{"compound": "monoclinic CaY₂Te₂Se₂", "space_group": "#10", "method": "DFT-r2SCAN", "total magnetic moment per atom [μ_B/atom]": 0.00}